crystal, case, functional, Wiberg index of the scissile Ta–N bond to the leaving group, partial charge on the central Ta from IAO population analysis [e], IAO atomic charge on the departing N atom [e]
TS2 for the aqueous HF cleavage of the Ta-N bond in the TaO(OH)₂-NHTaO(OH)₂ cluster modelling an oxidized Ta nitride surface, "3 further explicit waters, etchant at 1 mol/L, a path on which the metal first binds the new group; at this point: Ta-N breaks and H transfer", ωB97M-V/SMD//B3LYP-D4, 0.05, 1.96, -0.88